Calculations on KAl<sub>5</sub>O<sub>2</sub>N<sub>4</sub> in I-4m2 with r2SCAN+rVV10 yield a magnetization M of 0.00 μB per atom.
With r2SCAN0, we obtain for PbSc7In7ZrF48 in P1 a calculated band gap of 6.60 eV.
Calculations on a (111)-oriented CaPd<sub>3</sub>N surface in Pm-3m with r²SCAN yield a surface energy per unit area of 0.95 J m-2.
With r²SCAN, we obtain for MgTi<sub>2</sub>CON in P4/nmm a magnetization M of 0.00 μB per atom.
Calculations on 3R-copper aluminum oxide with an optimally tuned hybrid with spin-orbit coupling yield a calculated band gap of 4.00 eV.
With r2SCAN with independent particles and HSE06's gap, at 589 nm, we obtain for ordered BSe<sub>0.5</sub>S<sub>0.5</sub> in R3m (gap: HSE06, wavelength: 589, thickness: 500) a sub-direct-gap refractive index n(589 nm) of 2.61 and a birefringence Δn at 589 nm for a photon energy below the direct gap of 0.453.
Calculations on Sr<sub>3</sub>Cu<sub>2</sub>Mo<sub>4</sub>O<sub>16</sub> in P-4 with r2SCAN+U yield a density of 4.85 g/cc and a signed distance to the hull of all other phases (positive above) of 67 meV per atom.
Calculations on a (001)-oriented SrSn<sub>2</sub>O<sub>3</sub> surface in Ibca with r²SCAN yield a valence band maximum below the vacuum level of 5.30 eV.
Calculations on Cs<sub>2</sub>Ga<sub>2</sub>O(BO<sub>3</sub>)<sub>2</sub> in P321 with r²SCAN yield an elastic shear modulus of 22 GPa and a Young's modulus E of 58 GPa.
Calculations on RbAl7O2N6 in Cmc21 with r2SCAN+rVV10 yield an elastic shear modulus of 88 GPa and a Young's modulus E of 218 GPa.
With r2SCAN+rVV10, we obtain for SrPbS<sub>2</sub> in P4/mmm a density of 5.58 g/cc, a signed distance to the hull of all other phases (positive above) of -6 meV per atom and a cohesive energy of 4.39 eV per atom.
Calculations on ordered Na<sub>0.5</sub>Li<sub>0.5</sub>MgZnAlTe<sub>4</sub> in P-4 with r²SCAN yield a density of 4.22 g/cc, a signed distance to the hull of all other phases (positive above) of 31 meV per atom and a cohesive energy of 2.95 eV per atom.
Calculations on TaSeS in R3m with r2SCAN+rVV10 (remark: the magnetic order is undecided) yield a magnetization M of 0.24 μB per atom.
With r²SCAN, we obtain for Ti2CO in R-3m a density of 5.14 g/cc, a signed distance to the hull of all other phases (positive above) of -9 meV per atom, a cohesive energy of 6.91 eV per atom and a N(E<sub>F</sub>) of 0.41 per eV per atom.
Calculations on a (001)-oriented Zn<sub>8</sub>Ga<sub>4</sub>TaSb<sub>3</sub>N<sub>16</sub> surface in P-4 with r²SCAN yield a surface energy per unit area of 1.78 J m-2.
Calculations on CsKSi2 in I41/acd with HSE06 yield a calculated band gap of 1.78 eV.
Calculations on a neutral Se vacancy defect in LiSrYbAlSbSe<sub>2</sub> in P6<sub>3</sub>/mmc with r²SCAN yield a net moment change per monovacancy (ΔM<sub>vac</sub>) of 0.00 Bohr magnetons.
Calculations on MgNiSi in P6<sub>3</sub>mc with r²SCAN yield a density of 4.43 g/cc, a signed distance to the hull of all other phases (positive above) of 135 meV per atom, a cohesive energy of 3.97 eV per atom and a N(E<sub>F</sub>) of 0.38 per eV per atom.
Calculations on Ni<sub>4</sub>Si<sub>3</sub>B in Pm with r²SCAN yield an average volume per atom of 11.0 Å³/atom.
With r²SCAN, we obtain for Sr3V2O8 in R-3 a heat of formation of -3.13 eV per atom.
Calculations on Cu<sub>2</sub>SbAsTe<sub>2</sub> in Pmn2<sub>1</sub> with r²SCAN yield a magnetization M of 0.00 μB per atom.
Calculations on Mn<sub>8</sub>Sb<sub>15</sub>AsO<sub>33</sub> in Pm with r2SCAN+U yield an average volume per atom of 16.2 Å³/atom.
Calculations on Pb<sub>2</sub>TiO<sub>4</sub> in P4<sub>2</sub>/mbc with r2SCAN+U yield a heat of formation of -2.19 eV per atom.
Calculations on Ba<sub>5</sub>Ge<sub>3</sub> in I4/mcm with r²SCAN yield a density of 4.92 g/cc, a signed distance to the hull of all other phases (positive above) of 23 meV per atom, a cohesive energy of 3.36 eV per atom and a N(E<sub>F</sub>) of 0.32 per eV per atom.
With r²SCAN, we obtain for Si8BC6N in P21/m a heat of formation of -0.26 eV per atom.
Calculations on CaMg<sub>14</sub>CoO<sub>16</sub> in Pmmm with r2SCAN+U yield a heat of formation of -2.91 eV per atom.
With r2SCAN+rVV10, we obtain for InGeI3 in Pnma an elastic shear modulus of 10 GPa and a Young's modulus E of 25 GPa.
Calculations on a (111)-oriented spinel CdSc<sub>2</sub>Se<sub>4</sub> surface with r2SCAN+rVV10 yield a surface energy per unit area of 0.79 J m-2.
With r²SCAN, we obtain for MgSnTaS<sub>6</sub> in P312 a magnetization M of 0.00 μB per atom.
With r2SCAN+U, we obtain for Fe<sub>9</sub>O<sub>14</sub> in P2<sub>1</sub>/c a heat of formation of -1.62 eV per atom.
With r²SCAN, we obtain for Ta<sub>3</sub>Ni<sub>2</sub>Si in Fd-3m a density of 13.32 g/cc, a signed distance to the hull of all other phases (positive above) of 84 meV per atom, a cohesive energy of 6.73 eV per atom and a N(E<sub>F</sub>) of 0.66 per eV per atom.
Calculations on UW<sub>23</sub>N<sub>48</sub> in C222 with r2SCANh yield a density of 5.69 g/cc and a signed distance to the hull of all other phases (positive above) of 247 meV per atom.